Simulation summary

Crystal; Symmetry; Case; Method; Remark; Result
SrBa3O8; #71; -; SOGGA; -; hole mass (harmonic mean over directions) 2.776 m_e
CdPbBr2I2; #12; two-dimensional (2D) nanosheet, 3L; N12; doubtful; hole mass (harmonic mean over directions) 0.742 m_e
Zn6Mg2Se3STe4; #42; -; DFT-r2SCAN; -; "hole mass (harmonic mean over directions) 0.361 m_e; energy of mixing from MgZn3Se2Te2 and MgZn3S2Te2 in the Pmm2 structure 4.777 meV/atom"
SrBa3O4; #65; -; MN12-SX; -; hole mass (harmonic mean over directions) 0.992 m_e
ZrSnO3; #148; two-dimensional (2D) nanosheet, 3L; r²SCAN+rVV10; -; hole mass (harmonic mean over directions) 0.593 m_e
HgSe; #62; two-dimensional (2D) nanosheet, thickness 1 layer; rVV10; -; hole mass (harmonic mean over directions) 0.309 m_e
RaPo; #225; -; r²SCAN+SOC; -; hole mass (harmonic mean over directions) 0.222 m_e
Zn3CdMg2S6; #157; -; mTASK; -; hole mass (harmonic mean over directions) 0.664 m_e
zircon-type ScAsO4; #141; -; DFT-PBEsol; -; "hole mass (harmonic mean over directions) 2.362 m_e; shear modulus (Hill average) 71.74 GPa; Young's modulus (Hill average) 186.6 GPa; elastic constant C11 252.9 GPa; elastic constant C12 60.78 GPa; elastic constant C13 114.6 GPa"
Ba8Sb3AsH4; #107; -; DFT-r2SCAN; -; "hole mass (harmonic mean over directions) 0.392 m_e; energy of mixing from Ba2SbH and Ba2AsH in the P4/nmm structure 5.870 meV/atom"
Rb4I7Cl; #38; -; r²SCAN+rVV10; doubtful; hole mass (harmonic mean over directions) 0.865 m_e
RbKCu2H4; F-43m; -; DFT-PBEsol; -; "hole mass (harmonic mean over directions) 0.628 m_e; Poisson's ratio (Hill average) 0.263; longitudinal speed of sound in a polycrystal 4.378 km/s; transverse speed of sound in a polycrystal 2.482 km/s; elastic Debye temperature 341.4 K"
BaSbSe2F; #14; -; HSE06+D3; doubtful: differences from other cells or methods may come from unequal k-meshes, smearings or other settings; hole mass (harmonic mean over directions) 0.873 m_e
Al4InScN6; #8; -; DFT (LDA); -; hole mass (harmonic mean over directions) 1.119 m_e
Bi2Sb2STe5; #8; -; r²SCAN+D3(BJ); -; hole mass (harmonic mean over directions) 0.164 m_e
IrScLu5O12; #1; -; DFT-r2SCAN; doubtful; hole mass (harmonic mean over directions) 2.619 m_e
Ba2As3P3; Cm; -; mBEEF; -; "hole mass (harmonic mean over directions) 0.970 m_e; energy of mixing from BaP3 and BaAs3 in the C2/m structure 36.38 meV/atom"
TiZrMg2O6; #146; -; SG4; doubtful; hole mass (harmonic mean over directions) 2.892 m_e
PdRb2Br4Cl2; #139; -; DFT-PBEsol; doubtful; hole mass (harmonic mean over directions) 0.941 m_e
ZnHgCdMgS4; #82; -; DFT-PBEsol; -; "hole mass (harmonic mean over directions) 0.423 m_e; shear modulus (Hill average) 20.46 GPa; Young's modulus (Hill average) 55.47 GPa; highest zone-centre vibration of the computed cell 351.3 cm⁻¹; energy of mixing from Mg2HgZnS4 and Cd2HgZnS4 in the I-42m structure 0.159 meV/atom; Poisson's ratio (Hill average) 0.356"
GaS2; #2; -; r²SCAN+D3(BJ); -; hole mass (harmonic mean over directions) 2.337 m_e
Ga6InAl3P10; #1; -; r²SCAN+D3(BJ); -; hole mass (harmonic mean over directions) 0.267 m_e
Pb6Se5S; #189; -; mBJ; -; hole mass (harmonic mean over directions) 0.129 m_e
Ga2Te5; Cmc21; -; r²SCAN+rVV10; doubtful; hole mass (harmonic mean over directions) 0.495 m_e
Sn2CaK2S4; #12; -; r²SCAN+rVV10; -; hole mass (harmonic mean over directions) 0.775 m_e
Cd3Mg2S4Te; #160; -; DFT-PBEsol; -; "hole mass (harmonic mean over directions) 0.397 m_e; shear modulus (Hill average) 15.96 GPa; Young's modulus (Hill average) 43.55 GPa; elastic constant C11 81.67 GPa; elastic constant C12 42.33 GPa"
MgAg2GeS4; I-4; -; DFT-PBEsol; -; "hole mass (harmonic mean over directions) 0.579 m_e; shear modulus (Hill average) 17.32 GPa; Young's modulus (Hill average) 47.68 GPa; elastic constant C11 78.88 GPa; elastic constant C12 57.72 GPa"
AsSe2; C2/m; sheet, 3 layers; rVV10; -; hole mass (harmonic mean over directions) 0.310 m_e
Al2InScCu4Se8; #38; -; DFT-PBEsol; -; "hole mass (harmonic mean over directions) 0.231 m_e; energy of mixing from Cu2ScAlSe4 and Cu2InAlSe4 in the I-42m structure 0.461 meV/atom"
Au2RbAsS4; #23; -; GAM; -; "hole mass (harmonic mean over directions) 0.936 m_e; shear modulus (Hill average) 6.03 GPa; Young's modulus (Hill average) 16.08 GPa; Poisson's ratio (Hill average) 0.334; longitudinal speed of sound in a polycrystal 2.241 km/s"
InGeTe3; #148; two-dimensional (2D) nanosheet, thickness 1 layer; rVV10; -; hole mass (harmonic mean over directions) 0.228 m_e
Rh4As4Te3Se; #146; -; DFT-PBEsol; -; "hole mass (harmonic mean over directions) 0.286 m_e; shear modulus (Hill average) 81.56 GPa; Young's modulus (Hill average) 204.9 GPa; highest zone-centre vibration of the computed cell 260.7 cm⁻¹; energy of mixing from RhAsTe and RhAsSe in the P213 structure 17.16 meV/atom; Poisson's ratio (Hill average) 0.256"